Compound & Method & Lowest optical phonon at the zone centre (negative if imaginary) [cm⁻¹] \\
\hline
L21 ZrPd$_2$In & r²SCAN & 79.29 \\